Task: estimate the r2SCAN result for BaGa8 (I4/mmm).
Answer: total magnetic moment per atom 0.00 μB/atom

Task: estimate the r2SCAN result for NbNi6Si (Pm-3m).
Answer: total magnetic moment per atom 0.00 μB/atom

Q: What does r²SCAN+rVV10 give for Pd8GeS (P-4)?
A: The total magnetic moment per atom is 0.00 μB/atom.

Q: What does r2SCAN give for RhGe2 (Cmce)?
A: The total magnetic moment per atom is 0.00 μB/atom.

Task: estimate the r2SCAN result for Ce3CdAlS7 (P63) (remark: the magnetic order is undecided).
Answer: total magnetic moment per atom 0.25 μB/atom

Q: What does r²SCAN+U give for TaV2O6 (P1)?
A: The total magnetic moment per atom is 0.00 μB/atom.

Q: What does r2SCAN give for Ba2Y2O5 (C2/m)?
A: The total magnetic moment per atom is 0.00 μB/atom.

Q: What does r2SCAN give for Ce2AsO2 (P63/mmc) (remark: the magnetic order is undecided)?
A: The total magnetic moment per atom is 0.00 μB/atom.